Simulation summary

According to optB88-vdW//rev-vdW-DF2, CH<sub>3</sub>C(NH)NH<sub>2</sub> on Co(0001) (remark: the same calculation in rev-vdW-DF2 missed its lab check) has a ΔE<sub>ads</sub> (negative for stable adsorption) of -1.47 eV and an E<sub>form</sub> (ref. CH<sub>4</sub>(g), NH<sub>3</sub>(g), H<sub>2</sub>(g)) of 1.29 eV.
According to rev-vdW-DF2//r²SCAN+rVV10, Cl<sub>2</sub> on Cl-terminated Si<sub>0.5</sub>Ge<sub>0.5</sub>(100)-(2×1), with one Cl per dimer atom (molecular adsorption, coverage 0.82 nm⁻²) (remark: not checked against measurements; one random arrangement of the alloy; at best metastable, as a reacted form is lower in r2SCAN+rVV10) has a binding energy to the surface (negative if bound) of -0.19 eV.
According to r²SCAN+rVV10, SiH2(NHtBu)2 adsorbed on amorphous Al2O3 with 7.2 OH per nm² (molecular adsorption, coverage 0.45 nm⁻²) (remark: not checked against measurements; one small patch, and a learned potential made the glass; the surface is metastable, as it has a lower form) has a binding energy to the surface (negative if bound) of -1.26 eV.
According to RPBE-D3//r²SCAN+rVV10, BH3 adsorbed on amorphous SiO2 with 4.1 OH per nm² (coverage 0.69 per nm², intact) (remark: the same calculation in r2SCAN+rVV10 missed its lab check; one small patch, and a learned potential made the glass; counts from the monomer, though the vapour can be largely dimers; the surface is metastable, as it has a lower form; at best metastable, as a reacted form is lower in r2SCAN+rVV10) has a binding energy to the surface (negative if bound) of -0.84 eV.
According to rev-vdW-DF2, Cu(111) with adsorbed cyclo-C(O)CH<sub>2</sub>CHCHCHCHCHCH (remark: this method missed its lab check) has a ΔE<sub>ads</sub> (negative for stable adsorption) of -1.17 eV and an E<sub>form</sub> (ref. H<sub>2</sub>O(g), CH<sub>4</sub>(g), H<sub>2</sub>(g)) of 9.35 eV.
According to HSE06-D3//r²SCAN+rVV10, SiH<sub>4</sub>/fluorinated rutile-SnO<sub>2</sub>(110) (F_t 4.7 nm⁻², F_br 4.7 nm⁻²) (molecular adsorption, coverage 0.78 nm⁻²) (remark: not checked against measurements; depends on the slab's thickness; at best metastable, as a reacted form is lower in r2SCAN+rVV10) has a binding energy to the surface (negative if bound) of -0.26 eV.
According to rev-vdW-DF2//r²SCAN+rVV10, adsorbed B<sub>2</sub>H<sub>6</sub> on Si(111):CH<sub>3</sub> with every surface Si site bearing one CH<sub>3</sub> (molecular adsorption, coverage 0.87 nm⁻²) (remark: not checked against measurements) has a binding energy to the surface (negative if bound) of -0.18 eV.
According to RPBE//rev-vdW-DF2, SiBr<sub>4</sub>/Mo<sub>5</sub>Si<sub>3</sub>(110) (Si-terminated) (remark: the same calculation in rev-vdW-DF2 missed its lab check) has a ΔE<sub>ads</sub> (negative for stable adsorption) of 0.28 eV and an E<sub>form</sub> (ref. HBr(g), SiH<sub>4</sub>(g), H<sub>2</sub>(g)) of -2.35 eV.
At the r²SCAN+rVV10 level, NH3 adsorbed on bare Rh(111) (coverage 1.01 per nm², intact) (remark: this method missed its lab check) shows a binding energy to the surface (negative if bound) of -1.26 eV.
At the rev-vdW-DF2//r²SCAN+rVV10 level, O3 adsorbed on a free monolayer of MoS2, with one top S in 16 missing (coverage 0.72 per nm², intact) (remark: not checked against measurements; at best metastable, as a reacted form is lower in r2SCAN+rVV10) shows a binding energy to the surface (negative if bound) of -2.09 eV.
At the RPBE-D3//r²SCAN+rVV10 level, HF on unpassivated amorphous HfO<sub>2</sub> (molecular adsorption, coverage 0.84 nm⁻²) (remark: not checked against measurements; one small patch, and a learned potential made the glass; at best metastable, as a reacted form is lower in r2SCAN+rVV10) shows a binding energy to the surface (negative if bound) of -0.61 eV.
According to rev-vdW-DF2//r²SCAN+rVV10, CF<sub>3</sub> on clean anatase TiO<sub>2</sub>(101) (molecular adsorption, coverage 0.86 nm⁻²) (remark: not checked against measurements; a self-trapped state could be lower; the gap nearly closes, so it's sensitive to the cell and method) has a binding energy to the surface (negative if bound) of -2.07 eV.
At the rev-vdW-DF2//r²SCAN+rVV10 level, MgCp2 adsorbed on β-Si3N4(0001) with 6.0 F and 6.0 NH per nm² (molecular adsorption, coverage 0.67 nm⁻²) (remark: not checked against measurements) shows a binding energy to the surface (negative if bound) of -0.42 eV.
At the ωB97M-V//r²SCAN+rVV10 level, H2S adsorbed on bare Ge(111), with adatoms and rest atoms (2×2) (coverage 0.60 per nm², intact) (remark: the same calculation in r2SCAN+rVV10 missed its lab check; at best metastable, as a reacted form is lower in r2SCAN+rVV10) shows a binding energy to the surface (negative if bound) of -0.36 eV.
According to ωB97M-V//r²SCAN+rVV10, SiH<sub>4</sub> on the (111) face of fluorinated bixbyite Y<sub>2</sub>O<sub>3</sub> with 3.1 bridging F/nm² (molecular adsorption, coverage 0.52 nm⁻²) (remark: not checked against measurements) has a binding energy to the surface (negative if bound) of -0.64 eV.
At the r²SCAN+rVV10 level, SiMe3(NEt2) adsorbed on bare θ-TaN(0001), ending in Ta (molecular adsorption, coverage 1.12 nm⁻²) (remark: this method missed its lab check; the surface is metastable, as it has a lower form; at best metastable, as a reacted form is lower in r2SCAN+rVV10) shows a binding energy to the surface (negative if bound) of -1.13 eV.
At the r²SCAN+rVV10 level, C<sub>2</sub>H<sub>4</sub> on an otherwise clean Ru(0001) surface (molecular adsorption, coverage 0.99 nm⁻²) (remark: this method missed its lab check) shows a binding energy to the surface (negative if bound) of -1.69 eV.
According to RPBE-D3//r²SCAN+rVV10, Si2Cl6 adsorbed on bare bixbyite In2O3(111) (coverage 0.56 per nm², intact) (remark: not checked against measurements; at best metastable, as a reacted form is lower in r2SCAN+rVV10) has a binding energy to the surface (negative if bound) of -0.77 eV.
According to rev-vdW-DF2//r²SCAN+rVV10, NF<sub>3</sub> adsorbed on OH-terminated 4H-SiC(0001), with one OH on each top Si atom (molecular adsorption, coverage 1.02 nm⁻²) (remark: not checked against measurements; an idealized termination) has a binding energy to the surface (negative if bound) of -0.16 eV.
According to RPBE-D3//r²SCAN+rVV10, EtI adsorbed on bare Cu2O(111) (molecular adsorption, coverage 0.81 nm⁻²) (remark: not checked against measurements) has a binding energy to the surface (negative if bound) of -1.27 eV.
According to RPBE-D3//r²SCAN+rVV10, MoO<sub>2</sub>Cl<sub>2</sub> adsorbate on a fluorinated wurtzite-type ZnO(10-10) slab, 11.9 F atoms/nm² (molecular adsorption, coverage 0.75 nm⁻²) (remark: not checked against measurements; partly dissociated, with a bond stretched by over 18%; the surface is metastable, as it has a lower form; at best metastable, as a reacted form is lower in r2SCAN+rVV10; a bond of the surface opens) has a binding energy to the surface (negative if bound) of -0.22 eV.
According to RPBE//rev-vdW-DF2, SiI3N(C(CH3)(NCH3))(CH3) adsorbed on Ru/Si-terminated CsCl-type RuSi(110) (remark: the same calculation in rev-vdW-DF2 missed its lab check; a lower, chelated state may have been missed) has a ΔE<sub>ads</sub> (negative for stable adsorption) of 1.06 eV and an E<sub>form</sub> relative to CH<sub>4</sub>, NH<sub>3</sub>, SiH<sub>4</sub>, HI and H<sub>2</sub> gases of 4.37 eV.
According to optB88-vdW//rev-vdW-DF2, adsorbed C<sub>2</sub>H<sub>2</sub> on Al/Sc-terminated Al<sub>3</sub>Sc(111) (remark: the same calculation in rev-vdW-DF2 missed its lab check) has a ΔE<sub>ads</sub> (negative for stable adsorption) of -2.35 eV and an energy of formation from CH<sub>4</sub>(g) and H<sub>2</sub>(g) of 2.08 eV.
At the optB88-vdW//rev-vdW-DF2 level, SiHCl<sub>3</sub>_ad on the Si termination of tetragonal MoSi<sub>2</sub>(112) already bearing O adatoms at an areal density of 12.1 nm⁻² (A = 1.24 nm²) (remark: the same calculation in rev-vdW-DF2 missed its lab check on clean surfaces; the surface itself rearranges; the layer has a lower arrangement that the search missed; may include a further rebuilding of the surface) shows a ΔE<sub>ads</sub> (negative for stable adsorption) of -0.66 eV.